| Compound | Space group | Case | Theory | Remark | Result |
|---|---|---|---|---|---|
| Zr2HfN3 | Cm | - | r2SCAN | - | formation enthalpy -1.89 eV atom⁻¹ |
| auric oxide (Au2O3) | Fdd2 | - | PBE | - | GH 40.15 GPa; isotropic Young's modulus in the Voigt–Reuss–Hill (VRH) scheme 103.7 GPa; ν_VRH 0.292; isotropic aggregate VP 3.599 km s⁻¹; aggregate shear-wave velocity VS 1.952 km s⁻¹; Debye temperature from elastic constants 269.5 K |
| InSc2Y3N6 | P3m1 | - | revPBE | - | computed Eg (direct) 1.031 eV |
| SnSSe | - | free-standing 2D crystal, +1.5% in-plane uniaxial strain perpendicular to the shortest lattice vector, other dimensions fixed | r2SCAN | doubtful | electron affinity (EA) 5.50 eV |
| Ni3Pd2RuFe2 | Pmm2 | (010)-plane biaxial strain: +0.75% | PBE | - | computed band gap 0.00 eV |
| ordered GaP0.5Sb0.5 | R-3m | lattice fixed to that of In2PSb | SCAN | - | computed band gap 0.00 eV |
| Nb2ZrPb3O9 | P4mm | - | optB88-vdW | - | DOS within ~0.4 eV of EF 0.283 states/eV per atom |
| ordered In0.5Ga0.5S | P-3m1 | lattice fixed to that of InGaSe2 | PET-OMAD-S+D3(BJ) (machine-learned potential) | without LO-TO splitting | maximum zone-center phonon frequency (no LO-TO splitting) 300 cm^-1 |